Simulation summary

LiLa4GaO8 (111) surface (Cmmm) | r2SCAN | surface energy: 0.9 J/m2
Sr2Cd6In (Cmcm), (201) surface | r2SCAN (remark: perhaps lowered by a distortion) | surface energy: 0.6 J/m2
TaI2Cl2 (Immm), (011) surface | r²SCAN+rVV10 | surface energy: 0.1 J/m2
Sm3GaO6 (131) surface (Cmc21) | r2SCAN | surface energy: 1.3 J/m2
Ba5Bi3O (111) surface (Fmmm) | r2SCAN | surface energy: 0.5 J/m2
TmVO3 (Pnma), (001) surface | r2SCAN | surface energy: 1.8 J/m2
Mn3Fe20B6 (111) surface (Fm-3m) | r2SCAN | surface energy: 2.4 J/m2
YSAG (Y3Sc2Al3O12), (110) surface plane | r2SCAN | surface energy: 2.5 J/m2
CaMg2F6 (10-11) surface (P-31m) | r2SCAN | surface energy: 0.7 J/m2
Zr3TiN4 (201) surface (Cmmm) | r2SCAN | surface energy: 1.5 J/m2
Zr2TaC2 (131) surface (C2/c) | r2SCAN | surface energy: 2.0 J/m2
LaAgMg2F8 (211) surface (I4/mmm) | r2SCAN (remark: perhaps lowered by a distortion) | surface energy: 0.2 J/m2
Nb4MoMn (P4/mmm), (213) surface, no spin | r2SCAN | surface energy: 2.8 J/m2
Ca2CrNbO6 (111) surface (P21/c) | r²SCAN+U | surface energy: 1.5 J/m2
TlZnGaO4 (R3m), (10-14) surface | r2SCAN | surface energy: 1.0 J/m2
Mg2CdZnO4 (100) surface (Pmn21) | r2SCAN | surface energy: 1.3 J/m2
Ag6Zn7 (I4/mmm), (110) surface | r2SCAN | surface energy: 0.9 J/m2
ZrSb (Cmcm), (041) surface | r²SCAN+rVV10 | surface energy: 1.4 J/m2
Ba2LaSbO6 (01-12) surface (R-3) | r2SCAN | surface energy: 1.0 J/m2
MgCrB4 (101) surface (Pbam) | PBEsol | surface energy: 2.8 J/m2
Ac2Ge2Te (01-15) surface (R-3m) | r²SCAN+D4 | surface energy: 0.7 J/m2
NbPd2 (Immm), (110) surface | r2SCAN | surface energy: 2.0 J/m2
BaSrMgWO6 (210) surface (F-43m) | r2SCAN | surface energy: 1.3 J/m2
RbAg2AsS4 (011) surface (I222) | r²SCAN+rVV10 | surface energy: 0.3 J/m2